DFT results

Calculations on Ag in an interstitial position (Ag(i)) in anatase (titanium(IV) oxide) with DFT-r2SCAN yield a Bader charge on Ag for defect charge state q = +3 of 1.14 e, a Bader charge on Ag for defect charge state q = +2 of 0.89 e and a Bader charge on Ag for defect charge state q = +1 of 0.60 e.

With DFT-r2SCAN, we obtain for substitutional Ag on the Al site (AgAl) in aluminium arsenide (AlAs) a Bader charge on Ag for defect charge state q = 0 of 0.12 e and a Bader charge on Ag for defect charge state q = -2 of 0.05 e.